DFT results

the monocation [Mo(SO4)(H2O)5]⁺ in water solution (octahedral, quartet, ligand bound by 1 sulfuryl O; ligand, in any protonation state: sulfate) was studied in ωB97M-V/SMD//B3LYP-D4 with no outer waters, where its intrinsic atomic orbital charge on Mo equals 1.54 e, its intrinsic atomic orbital charge on the SO4 ligand equals -1.47 e, its mean intrinsic atomic orbital charge per water ligand equals 0.18 e, its intrinsic atomic orbital charge on the most positive H equals 0.451 e and its spin population on Mo equals 2.87.